Calculated properties

tetragonal FeZn2 (001) (space group I4_1/amd, tetragonal) (film thickness 21.8 Å) was studied in WC, where its N(E) within ~0.2 eV of E_F equals 0.579 states/eV per atom, its spin polarization P close to the Fermi level equals -45.77 % and its maximum site-projected spin moment equals 2.367 Bohr magnetons.
Within GGA-PBEsol, the (10-10) surface of ZrRh3Ge2 (space group P63/mmc) (3.7 Å film) is found to have a N(E) within ~0.2 eV of E_F of 0.714 states/eV per atom.
Within r2SCAN+SOC, orthorhombic ScPtGaAl (010) (space group Cmc2_1, orthorhombic) (film thickness 9.7 Å) is found to have a N(E) within ~0.2 eV of E_F of 0.516 states/eV per atom.
Within r²SCAN, the (100) surface of Au3SnSb2 (space group I4/mmm) (4.0 Å film) is found to have a N(E) within ~0.2 eV of E_F of 0.388 states/eV per atom.